DFT results

α-quartz SiO2(10-10) surface with 7.6 vicinal Si-OH groups per nm², etch step (*O)Si(OH)3 + H2O(g) → *OH + Si(OH)4(g) (H2O breaking the last Si-O back bond; once the site has reacted with 2 H2O), 1.31 nm² cell by HSE06-D3(BJ)//r2SCAN+rVV10 with a ωB97M-V cluster correction (remark: r2SCAN+rVV10 missed its lab check on barriers) -> E_act (adsorbed reactants → TS) 1.54 eV, ΔETS vs. isolated reactants 0.78 eV, energy barrier for the back reaction from the adsorbed product complex 0.98 eV, overall activation energy (maximum energy rise from any state to any later state, desorption included) 1.58 eV
bare rutile TiO2(110), ordered monolayer of the carboxylic acid C7HF5O2 (R-COOH → RCOO* + H*, R = pentafluorophenyl, H* on a surface anion) by optB88-vdW on rev-vdW-DF2 geometries (remark: this kind of calculation missed its lab check; sensitive to the slab's thickness) -> surface density that minimises the energy per adsorbed molecule (2.09, 2.61 and 3.49 compared) 2.09 molecules/nm²
cyclo[CH2CH2CH2CHCH2CH2CHCH]* → cod* + H* on Pt(111), cod: 1,5-cyclooctadiene by harmonic transition-state theory on RPBE//rev-vdW-DF2 -> log10 k_fwd (s⁻¹) at 200 °C 4.9, log10 k_fwd (s⁻¹) at 300 °C 6.5, log10 k_fwd (s⁻¹) at 400 °C 7.6, log10 of the reverse rate coefficient in s⁻¹ per surface site at 300 °C, for unit coverages of the reacting species 6.2
protonolysis reaction Al(CH3O)2F(g) + CH3OH(g) → Al(CH3O)3(g) + HF(g) by PW6B95-D3(BJ)//ωB97X-D3(BJ) -> 298 K reaction enthalpy 48.2 kJ/mol